First-principles data

Task: estimate the DFT-r2SCAN result for tetragonal Y4GeSiS2 [I-4m2].
Answer: optical dielectric constant (real part, 633 nm) 3.7 and optical dielectric constant (imaginary part, 633 nm) 9.9

Q: What does DFT-r2SCAN give for cubic Ru2ZrIn [Fm-3m]?
A: The Im ε_inter at ħω = 3 eV is 21 and the Im ε_inter at ħω = 5 eV is 10.